Simulation summary

transition-state theory on ωB97M-V//r2SCAN+rVV10 gives the reaction O-H* + Ru(C6H6)(chd) → O-Ru(chd)(C6H6·H)* (Ru(C6H6)(chd) = (benzene)(1,3-cyclohexadiene)ruthenium) on a-SiO2 (4.1 OH/nm²) (A = 1.45 nm², P = 10 Pa) (remark: r2SCAN+rVV10 missed its lab check on sticking probabilities; a lower path may exist; one patch of a glass that a learned potential made; the slab has a lower form; with estimated vibrations) a log10(k/s⁻¹) from the adsorbed state at 250 °C of -8.6.
transition-state theory on rev-vdW-DF2//r2SCAN+rVV10 gives the reaction Si(nPr)Cl3 → SiC3H7Cl* + Cl* + Cl* (in which further bonds part too; Si(nPr)Cl3 = trichloro(propyl)silane) on clean W(110) (A = 1.13 nm², P = 10 Pa) (remark: this method missed its lab check on sticking probabilities; a lower path may exist) a log10(k/s⁻¹) from the adsorbed state at 250 °C of 9.0.
transition-state theory on rev-vdW-DF2//r2SCAN+rVV10 gives the reaction [C2H3O2]* + HfCp(NMe2)3 → NMe2* + [C2H3O2]Hf(C5H5)(NMe2)2* (HfCp(NMe2)3 = (cyclopentadienyl)tris(dimethylamido)hafnium) at a full inhibitor layer of acetic acid (bound by AcOH + OH* → C2H3O2* + H2O; 6.7 per nm²), less one molecule per cell, on a-HfO2 (6.7 OH/nm²) (A = 1.19 nm², P = 10 Pa) (remark: not checked against measurements; one patch of a glass that a learned potential made; with estimated vibrations) a log10(k/s⁻¹) from the adsorbed state at 250 °C of -17.8.
transition-state theory on HSE06-D3(BJ)//r2SCAN+rVV10 predicts that the reaction [C2H3O2]* + MoO2(acac)2 → acac* + [C2H3O2]MoO2(acac) (MoO2(acac)2 = bis(acetylacetonato)dioxomolybdenum) at a full inhibitor layer of acetic acid (bound by AcOH + NH2* → C2H3O2* + NH3; 4.3 per nm²), less one molecule per cell, on a-Si3N4 surface bearing 4.3 NH2 groups and 4.3 NH groups per nm² (A = 1.16 nm², P = 10 Pa) (remark: not checked against measurements; a higher saddle may lie on the way; a structure isn't fully relaxed; crowded by its periodic images; from a constrained structure, not a true saddle; its edge-sharing tetrahedra may be unusually reactive; one patch of a glass that a learned potential made; the slab has a lower form; with estimated vibrations) has a log10(k/s⁻¹) from the adsorbed state at 250 °C of -24.1.
transition-state theory on ωB97M-V//r2SCAN+rVV10 gives the reaction SiMe2(NMe2)2 → SiMe2(NMe2)* + NMe2* (SiMe2(NMe2)2 = bis(dimethylamino)dimethylsilane) on amorphous WO3 with an OH density of 4.1 nm⁻², as a model of native W oxide (A = 1.46 nm², P = 10 Pa) (remark: r2SCAN+rVV10 missed its lab check on sticking probabilities; one patch of a glass that a learned potential made; with estimated vibrations) a log10(k/s⁻¹) from the adsorbed state at 250 °C of 6.5.
transition-state theory on optB88-vdW//r2SCAN+rVV10 gives the reaction [C4H9S]* + Hf(NMe2)4 → NMe2* + [C4H9S]Hf(NMe2)3 (Hf(NMe2)4 = tetrakis(dimethylamido)hafnium) at a full inhibitor layer of butanethiol (bound by BuSH → C4H9S* + ½ H2; 6.1 per nm²) on clean Co(0001) (A = 1.47 nm², P = 10 Pa) (remark: not checked against measurements; a surface atom is drawn up, over an unknown barrier; an inhibitor lifts off the surface, over an unknown barrier; from a constrained structure, not a true saddle; with estimated vibrations) a log10(k/s⁻¹) from the adsorbed state at 250 °C of -32.8.
transition-state theory on rev-vdW-DF2//r2SCAN+rVV10 gives the reaction [C2H5O]* + Ru(EtCp)2 → EtCp* + [C2H5O]Ru(EtCp) (Ru(EtCp)2 = bis(ethylcyclopentadienyl)ruthenium) at a full inhibitor layer of ethanol (bound by EtOH → C2H5O* + ½ H2; 5.7 per nm²), less one molecule per cell, on clean Ru(0001) (A = 1.57 nm², P = 10 Pa) (remark: not checked against measurements; from a constrained structure, not a true saddle; with estimated vibrations) a log10(k/s⁻¹) from the adsorbed state at 250 °C of -15.0.
transition-state theory on optB88-vdW//r2SCAN+rVV10 predicts that the reaction MoO2Cl2 → MoO2Cl* + Cl* at a full inhibitor layer of pyridine (bound by pyridine → C5H4N* + ½ H2; 4.5 per nm²), less one molecule per cell, on pristine TiN(100) (A = 1.78 nm², P = 10 Pa) (remark: not checked against measurements; from a constrained structure, not a true saddle; the adsorbed precursor is ionized, so this holds only at about one per cell; with estimated vibrations) has a log10(k/s⁻¹) from the adsorbed state at 400 °C of 12.6 and a log10 of the forward rate per site in s⁻¹ at 400 °C, ignoring the reverse reaction of 4.2.
transition-state theory on rev-vdW-DF2//r2SCAN+rVV10 predicts that the reaction Ru(EtCp)2 → Ru(EtCp)* + EtCp* (Ru(EtCp)2 = bis(ethylcyclopentadienyl)ruthenium) at a full inhibitor layer of pyridine (bound by pyridine → C5H4N* + ½ H2; 4.7 per nm²) on bare Cu(111) (1.48 nm² cell, gas at 10 Pa) (remark: not checked against measurements; a surface atom is drawn up, over an unknown barrier; from a constrained structure, not a true saddle; with estimated vibrations) has a log10(k/s⁻¹) from the adsorbed state at 250 °C of -24.4.
transition-state theory on ωB97M-V//r2SCAN+rVV10 predicts that the reaction SiHCl3 → SiHCl2* + Cl* on a-Al2O3 (7.2 OH/nm²) (A = 1.11 nm², P = 10 Pa) (remark: r2SCAN+rVV10 missed its lab check on sticking probabilities; includes a surface proton's move; one patch of a glass that a learned potential made; other bonds change too; the slab has a lower form; with estimated vibrations) has a log10(k/s⁻¹) from the adsorbed state at 250 °C of 12.1.
transition-state theory on rev-vdW-DF2//r2SCAN+rVV10 predicts that the reaction InMe3 → InMe2* + Me* (InMe3 = trimethylindium) at a full inhibitor layer of aniline (bound by aniline → C6H6N* + ½ H2; 2.6 per nm²) on bare Mo(110) (1.54 nm² cell, gas at 10 Pa) (remark: not checked against measurements; an unconfirmed saddle; its electronic state is in doubt; with estimated vibrations) has a log10(k/s⁻¹) from the adsorbed state at 250 °C of -6.9.
transition-state theory on HSE06-D3(BJ)//r2SCAN+rVV10 gives the reaction [C5H13O2Si]* + Ru(tmm)(CO)3 → [C5H13O2Si]Ru(tmm)(CO)2* + CO (Ru(tmm)(CO)3 = tricarbonyl(trimethylenemethane)ruthenium) at a full inhibitor layer of trimethoxy(propyl)silane (bound by Si(nPr)(OMe)3 + H* → SiC5H13O2* + CH4O; 2.0 per nm²), less one molecule per cell, on amorphous TiO2 with 4.1 OH per nm² (1.46 nm² cell, gas at 10 Pa) (remark: not checked against measurements; one patch of a glass that a learned potential made; with estimated vibrations) a log10(k/s⁻¹) from the adsorbed state at 250 °C of -8.5.
transition-state theory on rev-vdW-DF2//r2SCAN+rVV10 predicts that the reaction SiCl4 → SiCl3* + Cl* on amorphous Si2N2O (1.7 NH2/nm², 3.4 OH/nm², 3.4 NH/nm²) (A = 1.18 nm², P = 10 Pa) (remark: this method missed its lab check on sticking probabilities; its edge-sharing tetrahedra may be unusually reactive; one patch of a glass that a learned potential made; the slab has a lower form; with estimated vibrations) has a log10(k/s⁻¹) from the adsorbed state at 250 °C of 5.8.
transition-state theory on optB88-vdW//r2SCAN+rVV10 gives the reaction O-H* + Ru(tmm)(CO)3 → O-Ru(CO)3(tmm·H)* (Ru(tmm)(CO)3 = tricarbonyl(trimethylenemethane)ruthenium) at a full inhibitor layer of acetic acid (bound by AcOH + OH* → C2H3O2* + H2O; 5.6 per nm²), less one molecule per cell, on Cu2O(100) with 5.6 bridging OH per nm² (a model of copper's native oxide) (1.43 nm² cell, gas at 10 Pa) (remark: not checked against measurements; other bonds change too; with estimated vibrations) a log10(k/s⁻¹) from the adsorbed state at 250 °C of -6.5.
transition-state theory on ωB97M-V//r2SCAN+rVV10 predicts that the reaction O-H* + Hf(NMe2)4 → O-Hf(NMe2)3* + HNMe2 (Hf(NMe2)4 = tetrakis(dimethylamido)hafnium) at a full inhibitor layer of butanethiol (bound by BuSH + OH* → C4H9S* + H2O; 3.1 per nm²) on a-Ta2O5 (4.7 OH/nm²) (A = 1.27 nm², P = 10 Pa) (remark: not checked against measurements; from a constrained structure, not a true saddle; one patch of a glass that a learned potential made; the slab has a lower form; with estimated vibrations) has a log10(k/s⁻¹) from the adsorbed state at 250 °C of 3.3.
transition-state theory on rev-vdW-DF2//r2SCAN+rVV10 predicts that the reaction Si-H* + Ge2H6 → Si-GeH2(GeH3)* + H2 on Si(100)-(2×1) with H-Si-Si-H surface dimers (one H per dimer atom) (A = 1.18 nm², P = 10 Pa) (remark: this method missed its lab check on sticking probabilities; with estimated vibrations) has a log10(k/s⁻¹) from the adsorbed state at 250 °C of -6.3.